Calculated properties

Task: estimate the r²SCAN result for an O atom (bonded to 3 In and 1 Zn; 2.98 Å from the defect) at interstitial H (charge +1; as a hydroxyl; nearest metals Zn at 2.4 Å, Zn at 2.5 Å, Ga at 2.6 Å, In at 2.8 Å and Zn at 2.8 Å) in amorphous InGaZnO4 generated with a cooling rate of 270 K/ps (remark: not checked against measurements; a learned potential made the glass; includes a lasting rearrangement of the glass; without the cell's charged background, about 0.2 eV higher per unit of positive charge; with the core hole its sign may differ).
Answer: initial-state O 1s core-level binding energy shift relative to the O average in the defect-free film 0.27 eV and defect-induced initial-state shift in the O 1s binding energy of the same atom -0.03 eV

Task: estimate the r²SCAN result for an O atom (bonded to 1 Ga and 2 Zn; 2.00 Å from the defect) at an O vacancy holding two H (charge +2; as one H on metal and a hydroxyl; the missing O was bonded to 3 In and 1 Zn; nearest metals Zn at 1.9 Å, In at 2.0 Å, In at 2.3 Å, In at 2.9 Å and Zn at 3.7 Å) in amorphous In-Ga-Zn oxide (In:Ga:Zn = 1:1:2) (remark: not checked against measurements; a learned potential made the glass; without the cell's charged background, about 0.2 eV higher per unit of positive charge; with the core hole its sign may differ).
Answer: initial-state O 1s core-level binding energy shift relative to the O average in the defect-free film 0.20 eV and defect-induced initial-state shift in the O 1s binding energy of the same atom 0.32 eV

Task: estimate the r²SCAN result for an O atom (bonded to 1 In, 1 Ga and 1 Zn; 2.40 Å from the defect) at interstitial H (charge +1; as a hydroxyl; nearest metals Ga at 2.4 Å, Zn at 2.5 Å, Ga at 3.1 Å, In at 3.2 Å and Zn at 3.7 Å) in amorphous mixed oxide of indium, gallium and zinc in the atomic proportions 3:2:1 (remark: not checked against measurements; a learned potential made the glass; without the cell's charged background, about 0.2 eV higher per unit of positive charge; with the core hole its sign may differ).
Answer: initial-state O 1s core-level binding energy shift relative to the O average in the defect-free film -0.42 eV and defect-induced initial-state shift in the O 1s binding energy of the same atom 0.24 eV